r2SCAN+rVV10 run on individual Pb atom on a free-standing 1H-MoSe2 membrane with a defect cut from its upper face by removing one Mo and three Se atoms bonded to it, as adsorbed, incident from above, supercell with 77 atoms in the sheet finished: HOMO energy referenced to vacuum at the atom-bearing face = -5.02 eV, lowest unoccupied level relative to vacuum on the atom side = -4.59 eV
r²SCAN run on C (space group #227), substitutional iridium dopant, spin magnetic moments of 0 and 1 μB in charge states +1 and 0, respectively (remark: such values missed their lab check) finished: emission linewidth at 0 K for electron capture by the +1 charge state = 0.15 eV, PL band width W(0 K) for hole capture by the 0 state = 0.23 eV